Compound	Symmetry	Theory	Bulk modulus B [GPa]
LaRhGa3	I4mm	r²SCAN	92